Simulation summary

compound  symmetry  system  theory  result
Mg3Zn5O8  Pm  +2% biaxial strain in the (001) plane  HSE06@PBE  theoretical lowest direct band-gap energy E_dir 3.176 eV
tetragonal O6 Pb1 Sr2 Ti1  P4mm  -  LDA  hole conductivity effective mass (directional harmonic mean) 1.463 m0
rhombohedral F1 P1 Zn2  R-3m  -  LDA  average DOS within approximately ±0.2 eV of the Fermi level 0.188 states/eV per atom; Fermi-surface average of vF 5.564 10⁵ m/s
hexagonal Mn1 O4 Rb6  P63mc  -  PBE+U  unit-cell edge length a 9.157 angstrom; cell length c 6.991 angstrom
GaBP2  R3m  -  PW91  single-crystal elastic constant C13 43.23 GPa; single-crystal elastic constant C33 256.2 GPa; single-crystal elastic constant C44 65.95 GPa; VRH Poisson's ratio 0.204; empirically predicted hardness HV 11.10 GPa; polycrystalline longitudinal sound velocity 7.399 km/s
rhombohedral Al1 N1 P1 Tl1  R3m  at 3 GPa  r2SCAN+D3(BJ)  N(EF) 0.276 states/eV per atom
rhombohedral Cl1 Hg2 P1  R3m  -  PBEsol  atomic volume 28 Å³/atom
trigonal In1 P6 Sc2 Y3  P3m1  -  r2SCAN  compression modulus 93 GPa